Simulation summary

| Crystal | Space group | Functional | Remark | Enthalpy of formation [eV atom⁻¹] |
|---|---|---|---|---|
| Ba2Cu3O5 | Cmmm, #65 | MACE-MPA-0 (machine-learned potential) | - | -1.5 |
| Y2CuSe | Cmcm, #63 | HSE06 | doubtful: it includes the strain energy of another functional's geometry | -1.1 |
| Y4Ni6TlInGe8 | I-42m, #121 | r²SCAN | - | -0.6 |
| Sc3CoRh2Pt6 | C2/m, #12 | PBEsol | - | -0.9 |
| LiScI4 | C2/m, #12 | TM | doubtful: it includes the strain energy of another functional's geometry | -1.5 |
| IrCo8Ni3 | P3m1, #156 | PET-OMat-S (machine-learned potential) | - | 0.0 |
| W4Os8Ga3Sn | I4/mmm, #139 | PBEsol | - | 0.1 |
| Zn2HgIn3P3S3 | Cm, #8 | PBEsol | - | -0.4 |
| AuAg5Zn6 | C2/m, #12 | PBEsol | - | -0.1 |
| Ti5Pd | P4/mmm, #123 | MS1 | doubtful: it includes the strain energy of another functional's geometry | -0.2 |
| Ti3IrRh2 | P4/mmm | HSE06 | doubtful: it includes the strain energy of another functional's geometry | -0.9 |
| Zr5NbBC4 | C2/m, #12 | PBEsol | - | -0.8 |
| Fe5Co6Al | Immm | PBEsol | - | -0.1 |
| MgZn3Se3Te | R3m, #160 | HSE06 | - | -0.9 |
| Hf3Zr2TiGe3 | Amm2, #38 | PBEsol | - | -0.7 |
| RuCuAl | F-43m, #216 | HSE06 | - | 0.2 |
| OsO2BrCl | Fmm2, #42 | rev-vdW-DF2 | doubtful: it relaxed to a cell whose proportions differ from the given one's by over 8% | -0.8 |
| AuNiSb | F-43m, #216 | MS-B86bl | doubtful: it includes the strain energy of another functional's geometry | -0.1 |
| PtNi3Ge2 | P4mm, #99 | PBEsol | - | -0.4 |
| Cr3Pt5 | Cmmm, #65 | PET-OMat-S (machine-learned potential) | - | -0.2 |
| ZrTiN | C2/m | HSE06 | doubtful: it includes the strain energy of another functional's geometry | -1.3 |
| ScTiCu4Al2 | I41/amd, #141 | PBEsol | - | -0.4 |
| Ba2CuNi3P8 | P-4m2, #115 | LDA | doubtful: it includes the strain energy of another functional's geometry | -0.7 |
| RhAsS | P213 | revTPSS | doubtful: it includes the strain energy of another functional's geometry | -0.6 |